Computed values

Q: What does HSE06 give for a vacancy on the O sublattice in rutile titanium(IV) oxide (P4₂/mnm, tetragonal) (charge +1, spin 1/2, about Cs symmetry, nucleus: Ti with 6 O at 1.87 to 2.02 Å, 2.82 Å from the atom with the most spin) (remark: hardly checked against measurements for such a metal; the defect's images may have set the spin's place; much of the isotropic part may be the PAW potential's error; its structure isn't quite that of the measured centre; the orbital term is left out, and may be large)?
A: The isotropic ⁴⁷Ti hyperfine coupling a is 2.64 MHz.